| compound | space group | case | method | remark | result | experiment |
|---|---|---|---|---|---|---|
| Sn5C3 | P-43m | - | r²SCAN | - | lowest optical phonon frequency at Γ (imaginary shown as negative) 76.67 1/cm | - |
| InGaMnCr3 | #99 | - | PET-OMat-S (machine-learned potential) | - | lowest optical phonon frequency at Γ (imaginary shown as negative) 98.48 1/cm | - |
| α-Li2O | - | - | PBE+D3 | - | lowest optical phonon frequency at Γ (imaginary shown as negative) 466.3 1/cm | - |
| cubic ScN | - | biaxial ε∥ = +2.4%, (001) plane | PBEsol | - | lowest optical phonon frequency at Γ (imaginary shown as negative) 222.0 1/cm | - |
| WTaN2 | #25 | biaxial ε∥ = +2%, (010) plane | PBE | - | lowest optical phonon frequency at Γ (imaginary shown as negative) 110.7 1/cm | - |
| ScYN2 | #123 | -1% strain applied along the [110] axis | PBEsol | - | lowest optical phonon frequency at Γ (imaginary shown as negative) -150.7 1/cm | - |
| L21 InCu2La | - | -3% strain applied along the [111] axis | PET-OMat-S (machine-learned potential) | - | lowest optical phonon frequency at Γ (imaginary shown as negative) 72.97 1/cm | - |
| V2Ni | Fm-3m | - | PBE | - | lowest optical phonon frequency at Γ (imaginary shown as negative) 215.5 1/cm | - |
| HgSn2SeTe2 | #164 | - | PET-OMAD-S (machine-learned potential) | - | lowest optical phonon frequency at Γ (imaginary shown as negative) 55.77 1/cm | - |
| L12 TiZn3 | Pm-3m | - | PBE | - | lowest optical phonon frequency at Γ (imaginary shown as negative) 115.5 1/cm | - |
| NiCu3Al4 | Pmmm | - | PET-OMat-S (machine-learned potential) | - | lowest optical phonon frequency at Γ (imaginary shown as negative) 20.89 1/cm | - |
| SnZnN2 | #160 | keeping the ZnGeN2 lattice | PBEsol | - | lowest optical phonon frequency at Γ (imaginary shown as negative) 56.89 1/cm | - |
| CaH2O2 | - | isolated sheet, biaxially strained in plane by +3% | PW91 | - | lowest optical phonon frequency at Γ (imaginary shown as negative) 224.4 1/cm | - |
| orthorhombic β-AlLiO2 | - | - | PBEsol | - | lowest optical phonon frequency at Γ (imaginary shown as negative) 189.2 1/cm; mean high-frequency relative permittivity 2.844; zero-frequency electronic refractive index (directional average) 1.686 | refractive index 1.615 (orthorhombic, at 589 nm, greatest principal value) |
| ZnSiN2 | #156 | - | LDA | - | lowest optical phonon frequency at Γ (imaginary shown as negative) 166.9 1/cm | - |
| ScSbSe2Te | - | isolated sheet | PBE | - | lowest optical phonon frequency at Γ (imaginary shown as negative) 49.71 1/cm | - |
| TaBiCl8 | #3 | - | PET-OMat-S+D3(BJ) (machine-learned potential) | - | lowest optical phonon frequency at Γ (imaginary shown as negative) 27.34 1/cm | - |
| GeSe | - | isolated sheet, biaxially strained in plane by +3% | RPBE | doubtful: it relaxed to a cell whose proportions differ from the given one's by over 8% | lowest optical phonon frequency at Γ (imaginary shown as negative) 71.00 1/cm | - |
| Cu2Ni | #139 | - | PET-MAD-S 1.6 (machine-learned potential) | - | lowest optical phonon frequency at Γ (imaginary shown as negative) 156.9 1/cm | - |
| 1T-HfSe2 | P-3m1 | -0.5% biaxial strain in the (0001) plane | r2SCAN+rVV10 | - | lowest optical phonon frequency at Γ (imaginary shown as negative) 105.5 1/cm | - |
| ordered Cd0.25Zn0.75O | #156 | +4.5% strain applied along the [0001] axis | PET-OMAD-S+D3(BJ) (machine-learned potential) | - | lowest optical phonon frequency at Γ (imaginary shown as negative) 43.28 1/cm | - |
| ordered HgS0.25Se0.75 | #6 | - | Stillinger-Weber (force field) | - | lowest optical phonon frequency at Γ (imaginary shown as negative) 46.55 1/cm | - |
| WSiGe | #153 | +0.75% strain applied along the [0001] axis | r²SCAN | - | lowest optical phonon frequency at Γ (imaginary shown as negative) 128.3 1/cm | - |
| GaInSiGeO7 | P1 | - | MACE-MPA-0 (machine-learned potential) | - | lowest optical phonon frequency at Γ (imaginary shown as negative) 106.1 1/cm | - |